Calculated properties

According to DFT (r2SCAN), Y3Pd4Al2 [C2/m, no. 12] has a plasma frequency ωp of 3.87 eV, an RMS Fermi velocity of 4.71 ×10⁵ m/s, a bulk resistivity × electron mean free path of 16.5 ×10⁻¹⁶ Ω m², a smallest intraband plasma frequency of 2.76 eV, a largest principal plasma frequency of 4.93 eV and an electrical resistivity times electron mean free path (ρ·λ) for transport along the best axis of 11.3 ×10⁻¹⁶ Ω m².
According to DFT (r2SCAN), Cr8Ir [I4/mmm, no. 139] has a plasma frequency ωp of 2.04 eV, an RMS Fermi velocity of 1.52 ×10⁵ m/s, a bulk resistivity × electron mean free path of 20.7 ×10⁻¹⁶ Ω m², a smallest intraband plasma frequency of 1.87 eV, a largest principal plasma frequency of 2.35 eV and an electrical resistivity times electron mean free path (ρ·λ) for transport along the best axis of 19.9 ×10⁻¹⁶ Ω m².
According to DFT (r2SCAN), Mg2GaAl9 [P4/mmm, no. 123] has a plasma frequency ωp of 9.16 eV, an RMS Fermi velocity of 12.3 ×10⁵ m/s, a bulk resistivity × electron mean free path of 7.60 ×10⁻¹⁶ Ω m², a smallest intraband plasma frequency of 8.39 eV, a largest principal plasma frequency of 9.52 eV and an electrical resistivity times electron mean free path (ρ·λ) for transport along the best axis of 7.09 ×10⁻¹⁶ Ω m².
According to DFT (r2SCAN), Ba3Pt4In7 [C2/m, no. 12] has a plasma frequency ωp of 3.16 eV, an RMS Fermi velocity of 4.83 ×10⁵ m/s, a bulk resistivity × electron mean free path of 25.5 ×10⁻¹⁶ Ω m², a smallest intraband plasma frequency of 2.41 eV, a largest principal plasma frequency of 4.15 eV and an electrical resistivity times electron mean free path (ρ·λ) for transport along the best axis of 15.4 ×10⁻¹⁶ Ω m².
At the DFT (r2SCAN) level, Heusler Ni2ZrGa [Fm-3m, no. 225] shows a plasma frequency ωp of 4.27 eV, an RMS Fermi velocity of 3.48 ×10⁵ m/s and a bulk resistivity × electron mean free path of 9.93 ×10⁻¹⁶ Ω m².
According to DFT (r2SCAN), Heusler Ni2MnSb [Fm-3m] has a plasma frequency ωp of 5.27 eV, an RMS Fermi velocity of 5.24 ×10⁵ m/s, a bulk resistivity × electron mean free path of 10.7 ×10⁻¹⁶ Ω m² and a current spin polarization of 60 %.
At the r2SCAN+rVV10 level, TlAgUTe3 [Cmcm] shows a plasma frequency ωp of 1.39 eV, an RMS Fermi velocity of 2.45 ×10⁵ m/s, a bulk resistivity × electron mean free path of 75.8 ×10⁻¹⁶ Ω m², a smallest intraband plasma frequency of 0.28 eV, a largest principal plasma frequency of 2.27 eV and an electrical resistivity times electron mean free path (ρ·λ) for transport along the best axis of 31.3 ×10⁻¹⁶ Ω m².
At the DFT (r2SCAN) level, Pd6GaSb2 [P-62m, no. 189] shows a plasma frequency ωp of 3.76 eV, an RMS Fermi velocity of 7.38 ×10⁵ m/s, a bulk resistivity × electron mean free path of 27.0 ×10⁻¹⁶ Ω m², a smallest intraband plasma frequency of 3.75 eV, a largest principal plasma frequency of 3.78 eV and an electrical resistivity times electron mean free path (ρ·λ) for transport along the best axis of 25.9 ×10⁻¹⁶ Ω m².
At the DFT (r2SCAN) level, ytterbium [Im-3m, no. 229] shows a plasma frequency ωp of 2.97 eV, an RMS Fermi velocity of 3.59 ×10⁵ m/s and a bulk resistivity × electron mean free path of 21.7 ×10⁻¹⁶ Ω m².
According to DFT (r2SCAN), SrPtP2 [P2/m, no. 10] has a plasma frequency ωp of 1.93 eV, an RMS Fermi velocity of 6.07 ×10⁵ m/s, a bulk resistivity × electron mean free path of 86.8 ×10⁻¹⁶ Ω m², a smallest intraband plasma frequency of 1.22 eV, a largest principal plasma frequency of 2.24 eV and an electrical resistivity times electron mean free path (ρ·λ) for transport along the best axis of 69.4 ×10⁻¹⁶ Ω m².
According to DFT (r2SCAN), YScPdAg [F-43m, no. 216] has a plasma frequency ωp of 5.52 eV, an RMS Fermi velocity of 5.73 ×10⁵ m/s and a bulk resistivity × electron mean free path of 9.60 ×10⁻¹⁶ Ω m².
At the DFT (r2SCAN) level, Nb2C [Pnma] shows a plasma frequency ωp of 2.24 eV, an RMS Fermi velocity of 3.67 ×10⁵ m/s, a bulk resistivity × electron mean free path of 39.4 ×10⁻¹⁶ Ω m², a smallest intraband plasma frequency of 2.08 eV, a largest principal plasma frequency of 2.51 eV and an electrical resistivity times electron mean free path (ρ·λ) for transport along the best axis of 32.0 ×10⁻¹⁶ Ω m².